compound  symmetry  functional  calculated smallest direct gap [eV]
TlCdF$_{2}$Br  P4mm  rev-vdW-DF2  3.109